[DFT (PBEsol)] interstitial F solute at the [1-10] Σ9 (221) symmetric tilt grain boundary in CsCl-type RuAl, areal solute density 1/0.80 nm⁻² (remark: not checked against measurements): E_seg,min (bulk interstitial reference in RuAl, negative = bound) = -2.63 eV
[RPBE] interstitial F at the metastable form of the coincidence interface of RuAl(110) with O-terminated α-quartz SiO2(0001), one solute atom per 1.26 nm², matched at 10:6 surface cells, rotated by 0°, SiO2 strained by 1.1% and -1% (remark: not checked against measurements; an idealized interface, with no sites tried inside the SiO2; the partner has distorted; the clean interface may be only metastable; the host has moments that may be an artifact; the interface was relaxed in a higher electronic state): E_seg,min (bulk interstitial reference in RuAl, negative = bound) = -5.07 eV
[DFT (r2SCAN)] boron interstitial at the coincident-site interface joining RuAl(110) to the N-terminated TiN(111) face, area per solute 1.64 nm², supercell with 13:21 surface cells, rotation angle 11.3°, in-plane strains in TiN of 1.7% and -1.2% (remark: not checked against measurements; an idealized interface, with no sites tried inside the TiN): E_seg,min (bulk interstitial reference in RuAl, negative = bound) = -0.81 eV